Al2 B2 O7 Sr1 in R32 / r2SCAN+rVV10 / calculated band gap 5.16 eV